Calculated properties

Crystal; Space group; System; Method; Remark; Result
Na2In2OSe3; C2; -; GGA-PBEsol; doubtful; "ε∞ (isotropic average) 5.503; polarization-averaged long-wavelength refractive index 2.346"
BaTiP2O8; P-3m1; -; r²SCAN; -; "mass per unit volume 3.677 g/cc; nearest-neighbor distance averaged over all atoms 1.678 Å; unit cell dimension a 5.155 Å; cell parameter along the c axis 7.361 Å; average nearest-neighbor distance at the 6-coordinate Ti site 1.929 Å"
SrMg2Cu2; I4/mmm; -; MS2; -; density of states within about 0.2 eV of the Fermi energy 0.542 states/eV per atom
ordered ScTe0.5Se1.5; P1; -4.5% biaxial strain in the (010) plane, other dimensions held; LDA; -; "E_strained − E_unstrained 39.62 meV per atom; mean in-plane stress (negative in compression) -6.522 GPa"
ordered In1.5Al0.5O3; P-6m2; -0.8% uniaxial strain along [11-20]; GW (G0W0@HSE06); -; calculated VBM–CBM gap 3.36 eV
wurtsalt ZnZrN2; P3m1; -1.5% biaxial strain in the (0001) plane; HSE; -; calculated VBM–CBM gap 3.07 eV
Fe5Pt; Cmmm; -; v2-sregTM; -; "density of states within about 0.2 eV of the Fermi energy 0.545 states/eV per atom; spin polarization near the Fermi level -49.12 %; largest single-site spin moment (m_max) 2.742 μ_B"
Rh3Cd2Sb; P-3m1; -; HSE12s+SOC; -; calculated VBM–CBM gap 0.00 eV
NbIrCo2; P4/mmm; +1.6% biaxial strain in the (110) plane, other dimensions held; HSE; -; lowest ω_opt(Γ) (< 0 if imaginary) 145.5 1/cm
ZrNbN2; Pmma; -; r²SCAN; -; formation enthalpy -1.56 eV/atom
CaYTeSe; Cm; -; MACE-MPA-0 (machine-learned potential); -; mean atomic volume 27.7 Å^3/atom
ZnSb2; Pna21; -; HSE; -; formation enthalpy -0.11 eV/atom
ordered Ba0.5Ca0.5I0.25Br1.75; Cm; on the lattice of Sr2Ca2IBr7; HSE06+D3(BJ); without LO-TO splitting; highest Γ-point phonon frequency 227 1/cm
Re5Ga; Cmmm; +1.5% biaxial strain in the (100) plane; GGA-PBEsol; -; lowest ω_opt(Γ) (< 0 if imaginary) 64.86 1/cm
Ca2Pt2Cd; Immm; -; r²SCAN; -; mean atomic volume 22.3 Å^3/atom
Lu2AsBi; R-3m; -; CHGNet 0.3.0 (machine-learned potential); without LO-TO splitting; highest Γ-point phonon frequency 146 1/cm
bismuth oxyselenide; I4/mmm; +3% biaxial strain in the (100) plane, other dimensions held; GGA-PBEsol; -; lowest ω_opt(Γ) (< 0 if imaginary) -41.66 1/cm
Nb2TaMo; C2/m; -; GGA-PBEsol; -; electrical resistivity at 300 K 11.1 uOhm cm
MoNiAl2; Fm-3m; +3% biaxial strain in the (001) plane; LDA; -; mean atomic volume 13.2 Å^3/atom
Zr2CN; Pmma; -; r²SCAN; -; density of states within about 0.2 eV of the Fermi energy 0.370 states/eV per atom
Bi3InSe3Te3; R3m; -; r2SCAN+D3(BJ); -; electron effective mass m* 0.22 m_e
GaAl2PN2; P3m1; -; PET-OMAD-S (machine-learned potential); -; "elastic stiffness c44 62.57 GPa; VRH Poisson's ratio 0.289; Vickers hardness predicted by an empirical model 9.754 GPa; longitudinal wave speed cL in a polycrystal 7.653 km/s; shear sound speed (polycrystalline) 4.168 km/s; θD^el 580.0 K"
Sc6Se3Te2O; C2/m; -; r2SCAN+D3(BJ); -; "density of states within about 0.4 eV of the Fermi energy 0.518 states/eV per atom; mixing enthalpy with respect to R-3m Sc2SeTe and R-3m Sc2SeO 90.95 meV per atom"
TiPt2S2Se4; Cm; -; optB88-vdW; doubtful: the gap is so narrow that the bands may be inverted; mh* (harmonic average over directions) 0.531 m_e